According to r²SCAN+rVV10 shifted to the HSE06 gap, C12H11ClO (space group #9) has an E_onset (direct absorption, α = 1/μm) of 2.89 eV, a computed energy difference ΔE (absorption onset minus band gap) of 0.00 eV, an E_onset (direct absorption, α = 10/μm) of 3.15 eV, an α_dir(589 nm) of 0.00 per μm and an ideal solar cell efficiency for a 0.5 μm thick absorber with direct absorption only of 5.9 %.
At the r²SCAN+rVV10 shifted to the HSE06 gap level, C13H14FeO5 (space group #2) shows an E_onset (direct absorption, α = 1/μm) of 5.11 eV, a computed energy difference ΔE (absorption onset minus band gap) of 0.04 eV, an E_onset (direct absorption, α = 10/μm) of 5.23 eV, an α_dir(589 nm) of 0.00 per μm and an ideal solar cell efficiency for a 0.5 μm thick absorber with direct absorption only of 0.0 %.